First-principles data

When the surface reaction CH3CNHCH2_ads → CH3CNHCH_ads + H_ads on single-crystal Ru(0001) is calculated with r2SCAN+rVV10//rev-vdW-DF2 (remark: the same calculation in rev-vdW-DF2 missed its lab check), the forward activation barrier from the adsorbed reactant is 0.46 eV.

We ran r2SCAN+rVV10 on the reaction B-N + HF → B-F + H-N of one molecule with one B-N bond in amorphous sp²-bonded BN (at one 1.46 Å bond picked for a low transition state, with the attacked B bonded to 3 N, and the leaving N to 3 B at angles of 95° and 139° to the bond) (remark: the glass is a bond-switching model; the highest of 2 saddles; rough, as the saddle's unstable mode wasn't resolved) and found that its ZPE(TS) − ZPE(free gas) − ZPE(empty glass) is 0.00 eV.